Crystal, Case, Method, Remark, Energy of the transition state relative to the neutral passivated site alone and an electron at the conduction edge of Si [eV]
an N dangling bond (backed by two Si) near the interface of Si3N4 on Si(001), "1.6 Å into the amorphous Si3N4 from interface 2, total charge -1, reaction: N-H → bare N + H in a nearby bond", HISS, one path at one site in one model; the bonds that change differ from those named; not checked against measurements, 3.04